Simulation summary

compound	symmetry	system	functional	remark	result
cubic MnAgCuAl	F-43m	-	DFT (PBEsol)	doubtful	density of states within about 0.4 eV of the Fermi level 0.353 states/eV per atom; spin polarisation near the Fermi level -22.04 %
Ir3Ni	I4/mmm	-	hybrid DFT (HSE06)	-	calculated band gap 0.00 eV
RhPdAs	P-62m	(10-10) surface, 5.6 Å film	hybrid DFT (HSE06)	-	density of states within about 0.2 eV of the Fermi level 0.228 states/eV per atom
Ge13Si	R3	-	DFT (PBEsol)	-	elastic constant C33 153.3 GPa; elastic constant C44 45.54 GPa; Poisson's ratio (Hill average) 0.209; Vickers hardness (empirical estimate) 7.639 GPa
tetragonal Zr2Pd2Ag2InAl	P-4m2	neutral aluminum-on-indium antisite defect (Al_In), 32-atom cell	DFT (r2SCAN)	-	mean outward shift of the defect site's first shell of neighbours -0.051 Å; largest shift of a host atom 0.112 Å
tetragonal RhPdZnGa(110) slab	P4mm	8.6 Å film	HSE12	-	calculated band gap 0.00 eV
TaVO5	Pmc21	neutral O vacancy (site 5 of 5), 28-atom cell, from the pure elements	DFT (r2SCAN)	doubtful: it includes the strain energy of another functional's geometry	formation energy 2.78 eV
tetragonal Sr2MgZn4Si3	P-4m2	neutral vacancy on the strontium sublattice (V_Sr), 30-atom cell	r2SCAN+SOC	-	density of states within about 0.4 eV of the Fermi level 0.280 states/eV per atom
cubic AuNiSb	F-43m	mercury substitutional on gold (Hg_Au), 1 in 8	DFT (PBEsol)	doubtful	substitution energy 0.14 eV
tetragonal Ti3MoNi2	P4/mmm	-	EAM (force field)	doubtful: it relaxed to a cell whose proportions differ from the given one's by over 8%	bulk modulus 136 GPa
β-InSe	P63/mmc	Ta substituting for Se, 1 in 16	BEEF-vdW	doubtful: it includes the strain energy of another functional's geometry	substitution energy 5.02 eV
tetragonal RbMnSe2(100) slab	I-4m2	5.9 Å film	vdW-DF-cx	-	spin polarisation near the Fermi level 12.06 %; largest spin moment on one atom 4.278 μB
Al5BN3As3	P3m1	neutral B-on-Al antisite (site 1 of 5), 48-atom cell	DFT (r2SCAN)	-	density of states within about 0.4 eV of the Fermi level 0.109 states/eV per atom
HfIrAl2	Cmcm	(010) surface, 14.3 Å film	rev-vdW-DF2	-	work function 3.84 eV
Fe2NiTe2	-	V substituting for Fe in a sheet, 1 in 8	DFT (r2SCAN)	doubtful	density of states within about 0.4 eV of the Fermi level 0.563 states/eV per atom; spin polarisation near the Fermi level -36.93 %; net spin moment of the cell 22.76 μB; largest spin moment on one atom 3.148 μB
triclinic CdGe2O5	P-1	copper substitutional on cadmium (Cu_Cd), 1 in 4	GW (G0W0@r2SCAN)	-	calculated widest gap near the Fermi level 3.848 eV; calculated gap between filled and empty levels 3.848 eV